Calculated properties

formula	symmetry	functional	result
Ba2PtGaO6	R-3m	r2SCAN	theoretical band-gap energy 0.00 eV
SrMg2Pd2	I4/mmm	r2SCAN	ε2^inter(3 eV) 4.9; ε2^inter(5 eV) 3.0